Simulation summary

As measured, PbO (Pbcm) has a band gap of 2.8 eV (massicot). Calculations on β-PbO with DD-RSH-CAM yield a calculated widest gap near the Fermi level of 3.369 eV and a calculated gap between filled and empty levels of 3.369 eV.
With r2SCAN+SOC, we obtain for an Ag-for-Ti substitution in CoTiSi [P-62m] (1/9 substitution) (remark: doubtful: the average over energy may be far from the value at the Fermi level itself, and can even change the other way) a density of states within about 0.4 eV of the Fermi level of 0.651 states/eV per atom.
Calculations on a (0001) slab of Al4Co3 [R-3m] (film thickness 19.2 Å) with DFT-HSE06 (remark: doubtful: it includes the strain energy of another functional's geometry) yield a surface energy of 1.8 J/m².
With DFT-r2SCAN, we obtain for a neutral Mo vacancy (next to 4 Mo and 12 V) in HfV8Mo3 [P3m1] (36-atom cell, from the pure elements) a formation energy of 5.6 eV.
With DFT-r2SCAN, we obtain for Ni5Sc [P6/mmm] a density of states within about 0.4 eV of the Fermi level of 0.888 states/eV per atom, a spin polarisation near the Fermi level of -47.64 % and a largest spin moment on one atom of 0.478 μB.
With DFT-PBEsol, we obtain for GaRu2Sc2Hf [I4/mmm] a volume of 17 Å³ per atom.
Calculations on a (111) slab of Ni6Pd2N [Fm-3m] (film thickness 12.7 Å) with SevenNet-l3i5 (machine-learned potential) yield a surface energy of 1.6 J/m².
Calculations on CdZn2HgS4 [Pm] with DFT-PBEsol yield a longitudinal speed of sound in a polycrystal of 4.271 km/s, a transverse speed of sound in a polycrystal of 2.072 km/s and an elastic Debye temperature of 247.1 K.
With HSE12, we obtain for a film, in (110) orientation, of PdPtFe3Mn (about 8 Å thick, orientation given in the ordered crystal's axes, with nickel in place of the outermost manganese) a density of states within about 0.2 eV of the Fermi level of 0.231 states/eV per atom, a spin polarisation near the Fermi level of -20.96 % and a largest spin moment on one atom of 3.923 μB.
Calculations on Co substituting for Fe in HfFeAl5 [P4/mmm] (1 in 4) with DFT-HSE06 yield a density of states within about 0.4 eV of the Fermi level of 0.277 states/eV per atom.
Calculations on the (11-20) surface of RuCu [P-6m2] (3.9 Å film) with SOGGA yield a calculated band gap of 0.0 eV.
Calculations on a sheet of Ac2SiBr2 [P-3m1] (1 layer) with rVV10 yield an ionization energy of 4.8 eV.
With DFT-HSE06, we obtain for a N-for-S substitution (site 1 of 2) in Y4CS3 [I4/mmm] (1/12 substitution) a density of states within about 0.4 eV of the Fermi level of 0.227 states/eV per atom.
With HISS, we obtain for a Lu-for-Ca substitution in a sheet of CaFAt (1/8 substitution) (remark: doubtful) an electron affinity of 2.2 eV.
With PET-MAD-S 1.6 (machine-learned potential), we obtain for a (010) slab of MgCN2 [Pnma] (film thickness 6.5 Å) a surface energy of 0.7 J/m².
With DFT-HSE06, we obtain for a Zn-for-Au substitution (4-fold site) in Au3BaGe [C2/m] (1/18 substitution) a density of states within about 0.4 eV of the Fermi level of 0.345 states/eV per atom.